Calculated properties

Calculations on Sb replacing Ge (SbGe) (site 4 of 7) in Ge13C (space group I-4m2, No. 119) (1 in every 26 substituted) with r²SCAN yield a density of electronic states g(E) within roughly 0.4 eV on either side of the Fermi level of 0.152 states/eV per atom. With MS0, we obtain for a neutral Ag-on-As antisite (AgAs) (site 1 of 2) in AgBa8As5 (space group I-4, No. 82) (28-atom host supercell, chemical potentials taken from the elemental phases) (remark: doubtful: it includes the strain energy of another functional's geometry) a defect formation energy of 2.95 eV. Calculations on Ir substituting for Ga in rhombohedral LaGaO3 (space group R-3c) (1 in 8) with r²SCAN yield an a of 5.561 Å, a lattice parameter c of 13.33 Å, a doped-site bond distance d_avg, averaged over the 6 nearest neighbours of 2.055 Å and a change in average atomic volume of 0.895 %. Calculations on the (001) surface of GaAlP2 (space group P2/m) (6.5 Å film) with HSE yield an E_vac − E_CBM of 2.93 eV.